The reaction PhCOOH → C7H5O2* + H* (by C-H scission; PhCOOH = benzoic acid) on Mo (110), bare (1.12 nm² of surface per supercell) was studied in rev-vdW-DF2//r2SCAN+rVV10 (remark: not checked against measurements), where its reaction energy (from the separated reactants to the adsorbed products) equals -3.70 eV.

The reaction [C4H9S]* + Hf(NEtMe)4 → NEtMe* + [C4H9S]Hf(NEtMe)3 (Hf(NEtMe)4 = tetrakis(ethylmethylamido)hafnium) at a full inhibitor layer of butanethiol (bound by BuSH + OH* → C4H9S* + H2O; 3.3 per nm²), less one molecule per cell, on amorphous HfO$_{2}$ surface bearing 6.7 OH groups per nm² (1.19 nm² of surface per supercell) was studied in HSE06-D3(BJ)//r2SCAN+rVV10 (remark: not checked against measurements; one patch of a glass that a learned potential made; the separated products may be too high), where its reaction energy (from the separated reactants to the separated products) equals 1.55 eV.

Within rev-vdW-DF2, the reaction Ru(acac)2(CO)2* + O* → Ru(CH3C(O)CHC(CH2)O)(acac)(CO)2* + OH* on Ru(0001) (acac: acetylacetonate) (remark: this method puts whole depositions too far uphill) is found to have a reaction energy (each species adsorbed separately) of -0.90 eV.

The reaction Ru(PhEt)(Et-chd·H)* + H2 → Ru(Et-chd·H)(H2)* + PhEt on amorphous SiO$_{2}$ (4.1 OH/nm²) after the reaction O-H* + Ru(PhEt)(Et-chd) → O-Ru(PhEt)(Et-chd·H)* (1.45 nm² of surface per supercell) was studied in ωB97M-V//r2SCAN+rVV10 (remark: not checked against measurements; one patch of a glass that a learned potential made; the precursor's own reaction is doubtful; the slab has a lower form), where its reaction energy (from the separated reactants to the separated products) equals 1.59 eV.

Within r2SCAN+rVV10//rev-vdW-DF2, the reaction CH2CHCHCH2O* → CH2CHCHCH2* + O* on Rh(211) (remark: not checked against measurements; the slab's lower magnetic state isn't used) is found to have a reaction energy (each species adsorbed separately) of -0.82 eV.

Within RPBE//r2SCAN+rVV10, the reaction Si2Cl6 → SiCl3* + SiCl3* (dissociative adsorption; SiCl3 = trichlorosilyl) on bare β-Si3N4(0001) (1.50 nm² cell) (remark: not checked against measurements; other bonds change too) is found to have a reaction energy (from the separated reactants to the product) of -2.50 eV.

The reaction MoO2Cl2 → MoOCl2* + O* (dissociative adsorption) on Cu(111) surface, no adsorbates or surface termination groups (slab model with a 0.88 nm² lateral cell) was studied in r2SCAN+rVV10 (remark: not checked against measurements; a structure isn't fully relaxed), where its reaction energy (from the separated reactants to the product) equals -0.48 eV.

Within optB88-vdW//rev-vdW-DF2, the reaction NH$_{3}$* + O* → NH$_{2}$* + OH* on the Al/Ir-terminated IrAl(110) surface (remark: not checked against measurements) is found to have a reaction energy (each species adsorbed separately) of 0.21 eV.

Within RPBE//r2SCAN+rVV10, the reaction H* + H* → H2(g) (recombinative desorption) at facing atoms of two dimer rows (Si-H and Ge-H) on otherwise unpassivated Si(001)-(2×1) (slab model with a 2.36 nm² lateral cell) (remark: not checked against measurements; a bare dimer is flat rather than buckled in some state; a state with two lone dangling bonds may have a lower, spin-polarized form; its electronic state is in doubt) is found to have a reaction energy (to the adsorbed products, before desorption) of 1.62 eV.

The reaction AlMe2(OiPr) → AlMe2* + OiPr* (AlMe2(OiPr) = isopropoxodimethylaluminium) on clean TiN (100) facet (1.16 nm² of surface per supercell) was studied in RPBE//r2SCAN+rVV10 (remark: not checked against measurements; a structure isn't fully relaxed), where its reaction energy (from the separated reactants to the adsorbed products) equals 0.46 eV.

*TiI → *Ti + *I on TiSi$_{2}$(021) (C49 phase, Si-terminated, a < c < b) was studied in rev-vdW-DF2 (remark: this method puts whole depositions too far uphill), where its reaction energy (each species adsorbed separately) equals 0.50 eV.

Within rev-vdW-DF2//r2SCAN+rVV10, the reaction Ta(NMe2)5 → Ta(NMe2)4* + NMe2* (Ta(NMe2)5 = pentakis(dimethylamido)tantalum) at a full inhibitor layer of butanethiol (bound by BuSH → C4H9* + S* + ½ H2; 2.7 per nm²), less one molecule per cell, on W (110), bare (1.48 nm² of surface per supercell) (remark: not checked against measurements; a product has no bond to the surface, and might desorb; the inhibitors move aside, over an unknown barrier) is found to have a reaction energy (from the separated reactants to the adsorbed products) of -0.61 eV.

Within rev-vdW-DF2, the reaction Ta(Cp)* → Ta* + (Cp)* on Si-terminated TaSi2(10-12) (remark: this method puts whole depositions too far uphill) is found to have a reaction energy (each species adsorbed separately) of 2.52 eV.

Within rev-vdW-DF2 on r2SCAN+rVV10 geometries, the reaction Al-O + HBr → Al-Br + H-O of one molecule with one Al-O bond in Al$_{2}$O$_{3}$ glass (arithmetic mean across 3 typical bonds) (remark: the same calculation in r2SCAN+rVV10 missed its lab check on reaction energies; a learned potential made the glass; the search is unsure in glasses with a metal; many such bonds gave no path; at some sites the attacked bond doesn't fully break) is found to have a reaction energy (from the free gas and the empty glass, negative if favourable) of 2.70 eV.

the surface step NH* + O* → OH* + N* over Si-terminated NiSi$_{2}$(111) was studied in rev-vdW-DF2 (remark: not checked against measurements), where its reaction energy (each species adsorbed separately) equals -0.07 eV.

the reaction Ru(tmm)(CO)3* → Ru(tmm)(CO)2* + CO* on Al-terminated RuAl(100) (tmm: trimethylenemethane) was studied in optB88-vdW//rev-vdW-DF2 (remark: this method puts whole depositions too far uphill; a bond is so stretched that an adsorbate may be little more than its pieces), where its reaction energy (each species adsorbed separately) equals -1.54 eV.